(S2Cl2)(POCl3) (space group P1) by r2SCAN+D4 => formation energy -0.80 eV per atom